DFT results

Task: estimate the r2SCAN+rVV10 result for the reaction O-H* + SiI4 → O-SiI3* + HI (first ligand exchange) on hydroxylated monoclinic HfO2(-111), with 2.3 terminal OH and 2.3 bridging OH per nm² (1.31 nm² cell) (remark: the reference surface relaxed to a lower form; the surface rearranged as it relaxed).
Answer: ΔZPVE from isolated reactants to isolated products -0.14 eV